DFT results

## niobium (Nb), substitutional antimony dopant, 1 in 54
HSE06 results
N(E) within ~0.4 eV of EF: 1.067 states/eV per atom

## Al₉MoWTi (Fmm2, #42), silicon at the aluminum position (next to 8 Al, 1 Mo, 1 Ti and 2 W), 1 in 27
r2SCAN results
N(E) within ~0.4 eV of EF: 0.349 states/eV per atom

## MoW₂N₃ (C2, #5), neutral tungsten-on-molybdenum antisite, 36-atom cell
r²SCAN+SOC results
N(E) within ~0.4 eV of EF: 0.529 states/eV per atom

## IrYO₄ (P2₁/c, #14), sulfur at the oxygen position (site 1 of 4), 1 in 32
PBEsol results
N(E) within ~0.4 eV of EF: 0.603 states/eV per atom

## Ni₂MgSi₂ (I4/mmm, #139)
TM results
N(E) within ~0.4 eV of EF: 0.483 states/eV per atom

## In₃N₂P (P3m1, #156), lead at the indium position (site 3 of 6), 1 in 18
HSE06 results
N(E) within ~0.4 eV of EF: 0.069 states/eV per atom

## Pt₂B (P6₃/mmc, #194), lithium at the platinum position, 6.25% Li
r2SCAN results
N(E) within ~0.4 eV of EF: 0.414 states/eV per atom

## Mo₂SrSi₂C (P4/mmm, #123), nitrogen at the carbon position, 1 in 4
PBEsol results
N(E) within ~0.4 eV of EF: 0.501 states/eV per atom

## CoFe₂Sr₃O₉ (P3̄m1, #164)
mBEEF results
N(E) within ~0.4 eV of EF: 0.319 states/eV per atom
spin polarization P close to the Fermi level: -48.12 %
largest single-site spin moment (m_max): 3.034 Bohr magnetons

## SrCu3 (R-3m)
BEEF-vdW results
N(E) within ~0.4 eV of EF: 0.385 states/eV per atom

## indium bismuthide (InBi) (F4̄3m, #216)
LAK results
N(E) within ~0.4 eV of EF: 0.080 states/eV per atom

## Zn₃ZrY₂ (P3̄m1, #164), neutral zirconium-on-zinc antisite (8-fold site), 36-atom cell
r²SCAN+SOC results
N(E) within ~0.4 eV of EF: 0.839 states/eV per atom